Relaxed structures from a DFT study of the aqueous cleavage of the Si-N bond of Si(NH2)(OH)2-N(SiH3)2 (a cluster model of silicon nitride) by water (helped by NH3); 3 further explicit waters

They can include metastable forms and fragments. Learned potentials proposed many of the starting structures.

The reactants' complex (21 H, 3 N, 6 O and 3 Si atoms, singlet), relaxed in B3LYP-D4 in a continuum of water:
33
pbc="F F F"
N -0.962 -1.977 0.575
Si 0.057 -0.844 -0.269
O 0.706 0.199 0.754
O 1.181 -1.718 -1.12
N -0.939 -0.012 -1.443
Si -1.433 1.616 -1.089
Si -1.268 -0.779 -2.966
O 2.452 -0.82 2.535
N -0.695 1.107 2.82
O 2.626 1.729 -0.215
O 2.953 0.01 -2.319
O -2.825 -0.678 2.197
H -1.499 -2.61 -0.021
H -0.48 -2.551 1.27
H 3.138 -1.271 2.022
H 1.842 -1.169 -1.609
H -2.067 1.712 0.249
H -0.306 2.582 -1.128
H -2.424 2.039 -2.111
H -1.501 -2.231 -2.763
H -0.153 -0.631 -3.939
H -2.481 -0.18 -3.574
H 1.82 -0.464 1.852
H -1.579 0.558 2.755
H -0.078 0.794 1.996
H -0.902 2.108 2.757
H -0.23 0.916 3.713
H 3.371 1.662 0.401
H 1.893 1.175 0.196
H 2.558 0.417 -3.105
H 2.904 0.707 -1.614
H -3.478 -0.247 1.625
H -2.201 -1.149 1.569

The products' complex (21 H, 3 N, 6 O and 3 Si atoms, singlet), relaxed in B3LYP-D4 in a continuum of water:
33
pbc="F F F"
N -2.277 1.067 0.891
Si -0.443 1.794 0.628
O 1.186 2.423 0.534
O -0.521 1.153 -0.9
N -0.548 -1.816 -0.911
Si 1.052 -2.389 -0.637
Si -2.021 -2.68 -1.133
O -1.174 3.28 0.919
N 1.742 0.985 -2.391
O 3.393 0.829 0.756
O -0.031 0.804 1.93
O -1.017 -1.681 2.637
H -2.315 0.048 0.805
H -2.656 1.298 1.814
H 1.998 1.842 -2.887
H 0.332 1.143 -1.444
H 0.983 -3.824 -0.269
H 1.938 -2.258 -1.827
H 1.702 -1.629 0.464
H -1.831 -4.075 -0.663
H -2.47 -2.731 -2.552
H -3.114 -2.034 -0.357
H -1.261 -1.602 3.57
H -2.929 1.446 0.199
H -0.626 -0.788 -0.965
H 2.528 0.756 -1.777
H 1.688 0.244 -3.093
H 2.588 1.397 0.656
H 3.056 -0.077 0.681
H 0.903 0.849 2.182
H 1.358 3.002 -0.222
H -0.668 -0.792 2.395
H -0.547 4.016 0.966

An intermediate (21 H, 3 N, 6 O and 3 Si atoms, singlet), relaxed in B3LYP-D4 in a continuum of water:
33
pbc="F F F"
N 1.758 -1.578 -0.938
Si 0.457 -0.036 -0.729
O -0.27 -0.769 -2.052
O -0.819 1.17 -0.687
N 1.793 1.102 -0.945
Si 1.746 2.216 -2.274
Si 2.909 1.363 0.355
O 0.289 -0.579 0.833
N -1.454 0.555 2.536
O -0.734 -3.082 1.141
O -3.344 0.297 -0.282
O -3.382 -2.08 1.193
H 1.284 -2.484 -0.871
H 2.495 -1.582 -0.229
H -3.333 -1.257 0.656
H -1.133 0.558 3.507
H 0.933 1.646 -3.374
H 3.122 2.467 -2.773
H 1.166 3.539 -1.91
H 3.948 2.319 -0.105
H 2.258 1.94 1.561
H 3.567 0.097 0.771
H -0.282 -2.204 1.069
H 2.221 -1.551 -1.85
H -0.662 1.895 -0.066
H -1.058 -0.301 -2.364
H -2.305 -0.011 2.506
H -0.366 -0.09 1.441
H -0.445 -3.446 1.991
H -2.422 0.628 -0.449
H -3.737 0.189 -1.16
H -1.729 1.514 2.313
H -2.471 -2.444 1.185

An intermediate (21 H, 3 N, 6 O and 3 Si atoms, singlet), relaxed in B3LYP-D4 in a continuum of water:
33
pbc="F F F"
N 1.198 -0.3 0.908
Si -0.451 0.111 0.456
O -0.834 1.154 -0.845
O -0.429 1.566 1.503
N -1.834 -0.61 1.306
Si -2.037 -2.329 1.259
Si -2.945 0.416 2.148
O 0.939 1.493 -2.87
N 1.859 -1.724 -2.128
O 1.578 3.289 0.649
O -0.377 -1.241 -0.73
O 2.872 1.145 -0.857
H 1.54 0.051 1.8
H 1.488 -1.27 0.797
H -0.996 2.063 -0.556
H -0.186 1.393 2.423
H -0.763 -3.056 1.488
H -2.654 -2.85 0.009
H -2.954 -2.716 2.367
H -3.354 1.594 1.342
H -2.457 0.905 3.466
H -4.182 -0.367 2.423
H 0.852 0.783 -3.522
H 0.24 1.312 -2.191
H 1.672 -1.724 -3.137
H 2.254 -2.632 -1.863
H 2.539 -0.983 -1.915
H 0.847 2.708 0.972
H 2.13 2.682 0.114
H -1.106 -1.22 -1.366
H 0.952 -1.538 -1.582
H 2.292 1.288 -1.637
H 2.308 0.61 -0.232

An intermediate (21 H, 3 N, 6 O and 3 Si atoms, singlet), relaxed in B3LYP-D4 in a continuum of water:
33
pbc="F F F"
N 0.16 1.039 2.467
Si 0.139 0.432 0.585
O 0.85 -1.003 0.992
O 1.161 1.624 0.119
N 0.074 -0.124 -1.398
Si 0.096 1.284 -2.493
Si 1.247 -1.412 -1.779
O -1.499 0.555 0.624
N 2.043 3.626 1.692
O -2.513 -0.892 -1.222
O -2.404 -3.339 -0.472
O -0.804 -2.998 1.673
H -0.392 0.404 3.051
H -0.241 1.974 2.597
H -1.946 -3.832 -1.168
H 1.471 2.358 0.748
H -0.702 2.388 -1.928
H 1.492 1.685 -2.764
H -0.526 0.857 -3.772
H 2.588 -1.054 -1.277
H 1.325 -1.501 -3.262
H 0.769 -2.707 -1.26
H -1.383 -3.176 0.88
H 1.103 1.06 2.868
H 1.296 4.177 2.123
H -3.148 -0.573 -1.878
H 2.655 3.319 2.452
H -0.909 -0.535 -1.489
H -0.341 -3.831 1.844
H 2.591 4.276 1.122
H 0.255 -1.757 1.257
H -2.016 0.056 -0.104
H -2.491 -2.38 -0.83
